Computed values

With DFT (r2SCAN), we obtain for the (211) surface plane of triclinic I8 Pb1 Sr3 [P-1] a surface energy of 0.1 J/m2.
Calculations on Y5Pd2Te2 [Cmce] with DFT-PBEsol yield a mean surface energy of the equilibrium shape of 0.84 J/m², a share of the equilibrium shape on its main form of face of 39 %, a flatness of the equilibrium shape of 1.603, an elongation of the equilibrium shape of 1.01, a sphericity of the equilibrium shape of 0.90 and a formation energy of a 5 nm particle of -0.846 eV per atom.
Calculations on rhombohedral Mg1 N2 Zr1 [R-3m] (ion: Cu, by: interstitial, directions: 1) with HSE06 (on a learned potential's structures, which DFT didn't relax again where its forces were small, with any size correction from that potential's own relaxations, and in HSE06's lattice) yield a migration barrier for interstitial Cu along the easiest path, by HSE06 of 0.246 eV.
With DFT (r2SCAN), we obtain for the (101) surface plane of tetragonal La8 Pt17 Sb14 [I4cm] (remark: on the PtSb side of (101), S next to La and Pt, H to Pt) an energy of H2S's fragments side by side in r2SCAN of -1.74 eV.
Calculations on Ti4NiAg [P4/mmm] with DFT (r2SCAN) yield a volume of 16 Å³/atom.
With r2SCAN+U+rVV10, we obtain for inverse spinel FeGa2O4 [Imma] a volume of 10 Å³/atom.
With G₀W₀@r2SCAN (with r2SCAN's spin-orbit coupling added), we obtain for Hg4BeTe5 [I-4] a computed least direct gap by G0W0 with spin-orbit coupling of 0.41 eV and a computed excess of the least direct gap over the band gap by G0W0 with spin-orbit coupling of 0.00 eV.
Calculations on H in an interstitial position (H_i) in monoclinic C3 N6 Y2 [C2/m] with DFT (r2SCAN) yield a volume that one added H atom takes up of 1.4 Å³ and a change of the cell's net moment with one H atom added of 0.00 μB.
Calculations on AlTaO4 [Pbcn] with r2SCAN (on a learned potential's structures, which DFT didn't relax again where its forces were small, with any size correction from that potential's own relaxations) yield a migration barrier for O by vacancies in all three directions of 2.01 eV.
Calculations on the (110) surface plane of monoclinic Al1 Au11 Ca1 [C2/m] with RPBE yield an adsorption energy of H by RPBE of -0.06 eV, an adsorption energy of O by RPBE of 1.16 eV and an adsorption energy of H less that of O by RPBE of -1.22 eV.
With DFT (r2SCAN), we obtain for alpha-ThC2 [C2/c] a bulk modulus of 124 GPa.
With r2SCAN+rVV10, we obtain for the (211) surface of TaV3C2 [Imma] a surface energy of 3.1 J/m2.
Calculations on rhombohedral Ba1 Cs2 O7 P2 [R-3m] (nonmagnetic calculation) with DFT (r2SCAN) yield a formation energy of -2.7 eV/atom.
Calculations on BiMg2VO6 [Cmcm] with DFT (r2SCAN) yield a volume of 13 Å³/atom.
With the study of doping limits (r2SCAN, against HSE06's band edges), we obtain for orthorhombic Ta3N5 a n-type doping limit below the conduction-band bottom of -0.60 eV and a p-type doping limit above the valence-band top of 1.38 eV.
Calculations on trigonal In1 Si1 Te3 [P-31m] with r2SCAN+rVV10 yield a density of 5.56 g/cm³, an energy above competing phases of -39 meV/atom and a cohesive energy of 3.27 eV/atom.
With DFT (r2SCAN), we obtain for HfTi2C2 [C2/c] a shear modulus of 123 GPa and a Young's modulus of 301 GPa.
With r2SCAN+rVV10, we obtain for monoclinic Au1 Cd3 Hg8 S4 Te8 [Cm] a shear modulus of 10 GPa and a Young's modulus of 28 GPa.
With DFT (r2SCAN), we obtain for tetradymite (Bi2Te2S) [R-3m] an electronic permittivity by r2SCAN of 17.08.
Calculations on monoclinic La1 O3 Sb1 [P2_1/m] with DFT (r2SCAN) yield a formation energy of -2.6 eV/atom.
Calculations on monoclinic B2 Ba2 Ca1 O6 [C2/m] with hybrid DFT (HSE06) yield a formation energy of -3.0 eV/atom.
With r2SCAN+rVV10, we obtain for Ag2ZnSiSe4 [Pc] a volume of 24 Å³/atom.
Calculations on tetragonal B2 Ru5 W3 [P4/mbm] with r2SCAN+rVV10 yield a formation energy of -0.1 eV/atom.
Calculations on Lu2O3 [Pnma] with DFT (r2SCAN) yield a formation energy of -3.8 eV/atom. In the lab, Lu2O3 (cubic, Ia-3) shows a formation enthalpy of -1878.2 kJ/mol (298 K).